Calculated properties

formula, functional, base-10 logarithm of the forward reaction rate constant in s⁻¹ at 200 °C, base-10 logarithm of the forward reaction rate constant in s⁻¹ at 300 °C, base-10 logarithm of the forward reaction rate constant in s⁻¹ at 400 °C, "log10 of the site-normalized backward rate constant in s⁻¹ at unit coverages, 300 °C"
breakdown of COOH already adsorbed on ruthenium (10-11) into CO* and OH*, harmonic transition-state theory on RPBE//rev-vdW-DF2, 10.5, 11.1, 11.6, 1.2